Simulation summary

Ta₂NbWS₈ in Imm2
functional: DFT (r2SCAN)
least plasma energy over polarisations: 0.46 eV
ratio of the second-greatest to the greatest of the three principal plasma energies: 0.88
share of sunlight that a flat surface absorbs: 69 %
transmittance of daylight through a film 10 nm thick: 64 %
plasmonic quality −ε1/ε2 at 633 nm: 0.00
reflectance at 633 nm: 26 %

Zr₄Co₂In₅ in P2/m, wavelength: 555, thickness: 200
functional: DFT (PBEsol)
least plasma energy over polarisations: 2.09 eV
ratio of the second-greatest to the greatest of the three principal plasma energies: 0.69
reflectance at 555 nm: 55 %
plasmonic quality −ε1/ε2 at 555 nm: 0.00
lightness L*: 78.5
redness a*: -1